a Si dangling bond (backed by two Si and one O) with Sb in place of the Si near the interface of HfO2 on Si(001), 0.6 Å into the Si from interface 2, the lower (001) face of Si against HfO2; HSE06 (remark: one site in one model; shallow levels aren't counted); thermodynamically stable charge state across the entire band gap of Si: 0.00 e
N dangling bond, backed by two Si, with its N atom replaced by O, near the Si(001)/Si₃N₄ interface, depth in a-Si₃N₄ = 0.4 Å, relative to interface 1; r²SCAN (remark: one site in one model; shallow levels aren't counted); thermodynamically stable charge state across the entire band gap of Si: 0.00 e
Hf on Si's site near the interface of Hf0.5Zr0.5O2/SiO2 on Si(001), 1.5 Å into the amorphous SiO2 from interface 2, the first interface of SiO2 with Hf0.5Zr0.5O2, at a site bonded to 4 O; HISS (remark: one site in one model; shallow levels aren't counted); thermodynamically stable charge state across the entire band gap of Si: 0.00 e
a regular Si atom (as a self-trapping site) near the interface of SiO2 on Si(001) (model 3), 4.1 Å into the amorphous SiO2 from interface 2, at a site bonded to 4 O; HSE06 (remark: one site in one model; shallow levels aren't counted); thermodynamically stable charge state across the entire band gap of Si: 0.00 e